First-principles data

amorphous mixed oxide of indium, gallium and zinc in the atomic proportions 1:4:1, O atom (neighbours Ga at 1.84 Å (which has 4 O), Ga at 1.86 Å (4 O), Zn at 2.08 Å (5 O); 2.91 Å from the defect) at an O vacancy (charge +1; the missing O was bonded to 3 Ga and 1 Zn; nearest metals Ga at 1.7 Å, Ga at 2.0 Å, Ga at 2.4 Å, Zn at 2.6 Å and Ga at 3.6 Å); LAK on r2SCAN geometries (remark: not checked against measurements; a learned potential made the glass; this form is never the stable one in HSE06); ¹⁷O a_iso: -30.7 MHz; smallest-magnitude principal value of the ¹⁷O hyperfine tensor: -20.2 MHz; principal ¹⁷O hyperfine coupling constant of intermediate magnitude: -20.8 MHz; principal ¹⁷O hyperfine coupling constant of largest magnitude: -51.1 MHz
amorphous mixed oxide of indium, gallium and zinc in the atomic proportions 1:3:2, O atom (neighbours Ga at 1.84 Å (which has 4 O), In at 2.12 Å (5 O), In at 2.30 Å (5 O); 2.86 Å from the defect) at an O vacancy (charge +1; the missing O was bonded to 2 In, 1 Ga and 1 Zn; nearest metals In at 1.7 Å, Ga at 1.8 Å, Zn at 2.6 Å, In at 2.6 Å and Ga at 3.7 Å); r²SCAN (remark: not checked against measurements; a learned potential made the glass; this form is never the stable one in HSE06); ¹⁷O a_iso: -33.9 MHz; smallest-magnitude principal value of the ¹⁷O hyperfine tensor: -22.8 MHz; principal ¹⁷O hyperfine coupling constant of intermediate magnitude: -23.0 MHz; principal ¹⁷O hyperfine coupling constant of largest magnitude: -55.9 MHz